Simulation summary

At the r2SCAN+U level, monoclinic Li2NiRh2O6 (C2/m, No. 12) shows a Bader partial charge averaged over Li sites of 0.91 e, a Bader partial charge averaged over Ni sites of 1.36 e, a Bader partial charge averaged over Rh sites of 1.52 e and a Bader partial charge averaged over O sites of -1.04 e.
According to r²SCAN, TiMn (Pm-3m) has an absorptive part of the interband relative permittivity at 0.5 eV of 74, an absorptive part of the interband relative permittivity at 0.75 eV of 45, an absorptive part of the interband relative permittivity at 1 eV of 27, an absorptive part of the interband relative permittivity at 1.25 eV of 21, an absorptive part of the interband relative permittivity at 1.5 eV of 16 and an absorptive part of the interband relative permittivity at 2 eV of 14.
At the r2SCAN+rVV10 level, tetragonal K5PdO2I (P4/mmm, No. 123) shows a number of electrons in occupied 3p states per K atom of 5.9, a mean energy of the filled potassium 3p states measured from the valence band edge of -14.68 eV, a number of electrons in occupied 4d states per Pd atom of 9.2, a mean energy of the filled palladium 4d states measured from the valence band edge of -1.55 eV, a number of electrons in occupied 2p states per O atom of 5.3 and a mean energy of the filled oxygen 2p states measured from the valence band edge of -2.05 eV.
At the r2SCAN+rVV10 level, triclinic C13H14Cl2F6N3P (P-1, No. 2) shows a d_NN(C–H) of 1.07 angstrom, a d_NN(C–N) of 1.27 angstrom, a nearest-neighbour spacing d(C–C) of 1.36 angstrom, a d_NN(P–F) of 1.61 angstrom and a d_NN(C–Cl) of 1.73 angstrom.
At the r²SCAN level, tetragonal Y2PtIn8 (P4/mmm, No. 123) shows an electronic DOS at the Fermi energy of 0.37 per eV per atom.
At the r2SCAN+U level, monoclinic Rb5Ce2Br12 (C2/m, No. 12) shows a d_NN(Ce–Br) of 2.90 angstrom and a d_NN(Rb–Br) of 3.33 angstrom.
According to r2SCAN+U+rVV10 shifted to the HSE06 gap, Fr3MnO4 (Imm2) has a n_∞ of 1.86, a high-frequency dielectric constant of 3.46, a refractive index n (λ = 589 nm) of 1.90, a Δn(λ → ∞) of 0.011, a double refraction for 589 nm light of 0.012 and an Abbe number of 26.
At the r2SCAN+rVV10 level, triclinic Mn3GeS7 (P1, No. 1) shows an intralayer electron effective mass of 0.77 m_0, an electron DOS effective mass of 2.1 m_0, an effective conduction band density of states (300 K) of 7.8e+19 cm⁻³, a CB1–CB2 separation within the CBM spin channel of 0.02 eV, an effective mass of holes of 1.9 m_0 and a m_h* (∥ layers) of 1.3 m_0.